Computed values

When monoclinic (P21/c) ZrO2 (clamped to the polar phase's (111) plane at -3% biaxial strain, in its own lowest orientation) is calculated with r2SCAN+rVV10, the mean Born dynamical charge of Zr is 5.33 e and the mean Born dynamical charge of O is -2.67 e.